First-principles data

With optB88-vdW//rev-vdW-DF2, we obtain for the reaction AlH(N(CH3)2)2* → Al(N(CH3)2)2* + H* on Al-terminated Al3Ti(110) (remark: this method puts whole depositions too far uphill) a reaction energy for separately adsorbed reactants and products of 0.16 eV.
With PBEsol + Boltzmann transport with a constant relaxation time, we obtain for Ti<sub>3</sub>AuH<sub>3</sub> (titanium gold hydride) (Pm-3n, No. 223) (relaxed using the r2SCAN functional) (remark: the same calculation in r2SCAN missed its lab check on Hall coefficients for a constant mean free path) a low-field Hall coefficient R<sub>0</sub> at T = 295 K of 5.03 ×10⁻¹⁰ m³/C.